At the HSE06 on r2SCAN geometries level, a Ga atom (bonded to 5 O; 3.79 Å from the defect) at an O vacancy (charge 0; the missing O was bonded to 1 In, 1 Ga and 2 Zn; nearest metals Ga at 1.5 Å, Zn at 1.5 Å, Zn at 2.3 Å, In at 2.7 Å and Ga at 3.4 Å) in amorphous In-Ga-Zn oxide (In:Ga:Zn = 1:3:2) (remark: such values missed their lab check; a learned potential made the glass) shows a quadrupole coupling C_Q of ⁷¹Ga of -9.0 MHz.
At the HSE06 on r2SCAN geometries level, a Ga atom (bonded to 4 O at 1.79 to 1.89 Å) (the lower in coupling of 2 such) in amorphous InGaZnO₄ generated with a cooling rate of 270 K/ps (no defects, quench #2) (remark: such values missed their lab check; a learned potential made the glass) shows a quadrupole coupling C_Q of ⁷¹Ga of 16.4 MHz.
According to LAK on r2SCAN geometries, a Ga atom (bonded to 4 O; 3.26 Å from the defect) at an O vacancy (charge +2; the missing O was bonded to 1 Ga and 2 Zn; nearest metals Ga at 2.3 Å, Zn at 2.9 Å, Ga at 2.9 Å, Zn at 2.9 Å and Ga at 3.3 Å) in amorphous Ga-Zn oxide (Ga:Zn = 5:1) (remark: such values missed their lab check; a learned potential made the glass; the sign means little, as η is near 1) has a quadrupole coupling C_Q of ⁷¹Ga of -15.6 MHz.
At the HSE06 on r2SCAN geometries level, a Ga atom (with a share of the trapped electrons; neighbours O at 1.88, 1.89 and 1.94 Å; nearest metal Zn at 2.75 Å; 1.46 Å from the defect) at an O vacancy (charge 0; the missing O was bonded to 2 In, 1 Ga and 1 Zn; nearest metals Ga at 1.5 Å, In at 1.9 Å, Zn at 2.0 Å, In at 2.6 Å and Ga at 3.0 Å) in non-crystalline In–Ga–Zn oxide with [In]:[Ga]:[Zn] = 3:1:2 (remark: such values missed their lab check; a learned potential made the glass) shows a quadrupole coupling C_Q of ⁷¹Ga of 11.6 MHz and a field-gradient asymmetry η of 0.78.
According to HSE06 on r2SCAN geometries, a Ga atom (bonded to 4 O; 3.13 Å from the defect) at an O vacancy holding one H (charge -1; as H on metal; the missing O was bonded to 3 Ga; nearest metals Ga at 1.3 Å, Ga at 1.8 Å, Ga at 2.5 Å, Ga at 3.0 Å and Ga at 3.1 Å) in amorphous Ga₂O₃ (remark: such values missed their lab check; a learned potential made the glass; metals trap two of the electrons, and in HSE06 such forms are almost never as stable as charge +1) has a quadrupole coupling C_Q of ⁷¹Ga of -16.1 MHz.
According to r²SCAN, a Ga atom (bonded to 5 O; 3.90 Å from the defect) at interstitial H (charge -1; as H on metal; nearest metals Ga at 1.5 Å, Ga at 2.2 Å, Ga at 2.8 Å, Ga at 3.1 Å and Ga at 3.7 Å) in a-In-Ga-O (cation ratio In:Ga = 1:2) (remark: such values missed their lab check; a learned potential made the glass; usually not the lowest form at this charge; includes a lasting rearrangement of the glass) has a quadrupole coupling C_Q of ⁷¹Ga of -20.1 MHz and a field-gradient asymmetry η of 0.56.
According to r²SCAN, a Ga atom (bonded to 4 O; 2.44 Å from the defect) at an O vacancy holding one H (charge -1; as H on metal; the missing O was bonded to 3 In and 1 Ga; nearest metals Ga at 1.6 Å, In at 1.7 Å, In at 2.3 Å, In at 2.5 Å and Ga at 3.7 Å) in non-crystalline In–Ga–Zn oxide with [In]:[Ga]:[Zn] = 3:2:1 (remark: such values missed their lab check; a learned potential made the glass; it may ionize in a larger cell; metals trap two of the electrons, and in HSE06 such forms are almost never as stable as charge +1) has a quadrupole coupling C_Q of ⁷¹Ga of -19.0 MHz and a field-gradient asymmetry η of 0.23.
According to r2SCAN with semicore states, a Ga atom (bonded to 4 O at 1.81 to 1.90 Å) in amorphous In-Ga-Zn oxide (In:Ga:Zn = 1:1:2) (defect-free, quenched sample 3) (remark: such values missed their lab check; a learned potential made the glass) has a quadrupole coupling C_Q of ⁷¹Ga of 33.3 MHz.
At the r²SCAN level, a Ga atom (bonded to 4 O at 1.84 to 1.86 Å) in non-crystalline In–Ga–Zn oxide with [In]:[Ga]:[Zn] = 2:2:1 (no defects, quench #5) (remark: such values missed their lab check; a learned potential made the glass) shows a quadrupole coupling C_Q of ⁷¹Ga of -7.0 MHz and a field-gradient asymmetry η of 0.38.
At the HSE06 on r2SCAN geometries level, a Ga atom (bonded to 4 O at 1.83 to 1.90 Å) (the lower in coupling of 2 such) in a-Ga-Zn-O (cation ratio Ga:Zn = 1:5) (no defects, quench #2) (remark: such values missed their lab check; a learned potential made the glass; the sign means little, as η is near 1) shows a quadrupole coupling C_Q of ⁷¹Ga of -11.4 MHz.
At the HSE06 on r2SCAN geometries level, a Ga atom (bonded to 6 O at 1.90 to 2.27 Å) in non-crystalline In–Ga–Zn oxide with [In]:[Ga]:[Zn] = 2:1:1 (no defects, quench #3) (remark: such values missed their lab check; a learned potential made the glass) shows a quadrupole coupling C_Q of ⁷¹Ga of 10.2 MHz.
According to LAK on r2SCAN geometries, a Ga atom (bonded to 4 O; 3.83 Å from the defect) at an O vacancy holding one H (charge +1; as H on metal; the missing O was bonded to 3 Ga; nearest metals Ga at 2.0 Å, Ga at 2.2 Å, Ga at 2.7 Å, Ga at 3.0 Å and Ga at 3.3 Å) in a-In-Ga-O (cation ratio In:Ga = 1:5) (remark: such values missed their lab check; a learned potential made the glass; includes a lasting rearrangement of the glass) has a quadrupole coupling C_Q of ⁷¹Ga of -19.0 MHz.
At the LAK on r2SCAN geometries level, a Ga atom (with a share of the trapped electrons; neighbours O at 1.88, 1.96 and 2.00 Å; nearest metal In at 2.77 Å; 4.32 Å from the defect) at an O vacancy holding one H (charge -1; as H on metal; the missing O was bonded to 1 In and 2 Zn; nearest metals Zn at 1.9 Å, Zn at 1.9 Å, In at 2.5 Å, Zn at 3.0 Å and Ga at 3.1 Å) in non-crystalline In–Ga–Zn oxide with [In]:[Ga]:[Zn] = 1:1:4 (remark: such values missed their lab check; a learned potential made the glass; metals trap two of the electrons, and in HSE06 such forms are almost never as stable as charge +1; includes a lasting rearrangement of the glass) shows a quadrupole coupling C_Q of ⁷¹Ga of -19.5 MHz and a field-gradient asymmetry η of 0.62.
According to HSE06 on r2SCAN geometries, a Ga atom (bonded to 4 O at 1.81 to 1.91 Å) in non-crystalline In–Ga–Zn oxide with [In]:[Ga]:[Zn] = 2:1:2 (no defects, quench #1) (remark: such values missed their lab check; a learned potential made the glass) has a quadrupole coupling C_Q of ⁷¹Ga of -14.8 MHz.
According to LAK on r2SCAN geometries, a Ga atom (bonded to 4 O; 2.86 Å from the defect) at an O vacancy holding one H (charge +1; as H on metal; the missing O was bonded to 1 In, 1 Ga and 2 Zn; nearest metals Zn at 1.9 Å, Zn at 2.0 Å, Ga at 2.9 Å, Ga at 3.0 Å and In at 3.7 Å) in amorphous In-Ga-Zn oxide (In:Ga:Zn = 4:2:3) (remark: such values missed their lab check; a learned potential made the glass; includes a lasting rearrangement of the glass) has a quadrupole coupling C_Q of ⁷¹Ga of 20.8 MHz.
At the LAK on r2SCAN geometries level, a Ga atom (bonded to 4 O; 2.67 Å from the defect) at an O vacancy (charge +2; the missing O was bonded to 1 Ga and 2 Zn; nearest metals Zn at 2.4 Å, Zn at 2.5 Å, Ga at 2.7 Å, In at 2.9 Å and Ga at 3.4 Å) in non-crystalline In–Ga–Zn oxide with [In]:[Ga]:[Zn] = 5:1:3 (remark: such values missed their lab check; a learned potential made the glass) shows a quadrupole coupling C_Q of ⁷¹Ga of 13.6 MHz.
According to LAK on r2SCAN geometries, a Ga atom (bonded to 4 O; 3.20 Å from the defect) at interstitial H (charge +1; as a hydroxyl; nearest metals In at 2.7 Å, Ga at 2.9 Å, In at 2.9 Å, Ga at 3.2 Å and Ga at 3.3 Å) in non-crystalline In–Ga–Zn oxide with [In]:[Ga]:[Zn] = 1:2:1 (remark: such values missed their lab check; a learned potential made the glass; includes a lasting rearrangement of the glass) has a quadrupole coupling C_Q of ⁷¹Ga of 15.2 MHz.
According to r²SCAN, a Ga atom (bonded to 5 O at 1.84 to 2.27 Å) in non-crystalline In–Ga–Zn oxide with [In]:[Ga]:[Zn] = 1:4:1 (no defects, quench #1) (remark: such values missed their lab check; a learned potential made the glass) has a quadrupole coupling C_Q of ⁷¹Ga of -15.2 MHz and a field-gradient asymmetry η of 0.53.
At the r²SCAN level, a Ga atom (bonded to 4 O; 3.29 Å from the defect) at interstitial H (charge -1; as H on metal; nearest metals Zn at 1.9 Å, In at 2.0 Å, In at 2.2 Å, Zn at 3.2 Å and Ga at 3.3 Å) in amorphous In-Ga-Zn oxide (In:Ga:Zn = 5:1:6) (remark: such values missed their lab check; a learned potential made the glass; usually not the lowest form at this charge) shows a quadrupole coupling C_Q of ⁷¹Ga of 17.9 MHz and a field-gradient asymmetry η of 0.48.
At the LAK on r2SCAN geometries level, a Ga atom (bonded to 4 O; 2.49 Å from the defect) at an O vacancy (charge +2; the missing O was bonded to 1 Ga and 3 Zn; nearest metals Zn at 2.1 Å, Zn at 2.4 Å, Ga at 2.5 Å, Ga at 2.9 Å and Zn at 3.2 Å) in amorphous In-Ga-Zn oxide (In:Ga:Zn = 1:3:6) (remark: such values missed their lab check; a learned potential made the glass; the structure isn't a minimum in HSE06; includes a lasting rearrangement of the glass; the sign means little, as η is near 1) shows a quadrupole coupling C_Q of ⁷¹Ga of -9.4 MHz.
At the r²SCAN level, a Ga atom (bonded to 4 O; 3.38 Å from the defect) at interstitial H (charge -1; as H on metal; nearest metals Zn at 1.7 Å, Zn at 1.8 Å, Ga at 2.5 Å, Zn at 3.1 Å and Ga at 3.3 Å) in a-Ga-Zn-O (cation ratio Ga:Zn = 1:1) (remark: such values missed their lab check; a learned potential made the glass; usually not the lowest form at this charge) shows a quadrupole coupling C_Q of ⁷¹Ga of -16.7 MHz and a field-gradient asymmetry η of 0.27.
According to LAK on r2SCAN geometries, a Ga atom (bonded to 4 O at 1.82 to 1.85 Å) in non-crystalline In–Ga–Zn oxide with [In]:[Ga]:[Zn] = 4:1:1 (no defects, quench #3) (remark: such values missed their lab check; a learned potential made the glass) has a quadrupole coupling C_Q of ⁷¹Ga of 18.7 MHz.
At the LAK on r2SCAN geometries level, a Ga atom (bonded to 4 O; 3.25 Å from the defect) at interstitial H (charge -1; as H on metal; nearest metals Ga at 1.8 Å, In at 2.0 Å, Ga at 2.8 Å, Ga at 3.0 Å and Ga at 3.2 Å) in amorphous In-Ga-Zn oxide (In:Ga:Zn = 2:3:1) (remark: such values missed their lab check; a learned potential made the glass; usually not the lowest form at this charge) shows a quadrupole coupling C_Q of ⁷¹Ga of -11.6 MHz.